Na$_{4}$NBr (space group P$\bar{6}$m2, #187) was studied in PBE0, where its theoretical E$_{g}$^dir equals 0.640 eV.
Pb2SnHfO6 (space group P4/mmm) was studied in LAK, where its theoretical E$_{g}$^dir equals 3.183 eV.